DFT results

Q: What does DFT-HSE06 give for Fr2BiNpO6 (#225)?
A: The computed lowest direct bandgap is 2.66 eV.